DFT results

| formula | system | functional | result |
|---|---|---|---|
| [MoO2F4]²⁻ anion in water | six-coordinate octahedral, total spin 0 | B3LYP-D4/C-PCM with no outer waters | shortest bond length from Mo to F 1.948 Å; longest bond length from Mo to F 2.056 Å; bond length from Mo to oxo 1.720 Å |
| aqueous [MoF4(OH)2]²⁻ | octahedral, triplet | B3LYP-D4/C-PCM with no outer waters | shortest bond length from Mo to F 2.013 Å; longest bond length from Mo to F 2.032 Å; bond length from Mo to hydroxide 1.961 Å |
| monoanion [MoF5(OH)]⁻ in water solution | octahedrally coordinated, doublet spin state | B3LYP-D4/C-PCM with no outer waters | shortest bond length from Mo to F 1.904 Å; longest bond length from Mo to F 1.943 Å; bond length from Mo to hydroxide 1.805 Å |
| [MoO2F2(OH)2]³⁻(aq) | distorted octahedral, S = 1/2 | B3LYP-D4/C-PCM with no outer waters | shortest bond length from Mo to F 2.078 Å; longest bond length from Mo to F 2.167 Å; shortest bond length from Mo to oxo 1.768 Å; longest bond length from Mo to oxo 1.796 Å; shortest bond length from Mo to hydroxide 2.058 Å; longest bond length from Mo to hydroxide 2.163 Å |
| [MoOF5]²⁻ anion in water | octahedrally coordinated, doublet spin state | B3LYP-D4/C-PCM with no outer waters | shortest bond length from Mo to F 1.977 Å; longest bond length from Mo to F 2.040 Å; bond length from Mo to oxo 1.700 Å |
| monoanion [MoOF4(OH)]⁻ in water solution | six-coordinate octahedral, total spin 0 | B3LYP-D4/C-PCM with no outer waters | shortest bond length from Mo to F 1.907 Å; longest bond length from Mo to F 2.019 Å; bond length from Mo to oxo 1.685 Å; bond length from Mo to hydroxide 1.879 Å |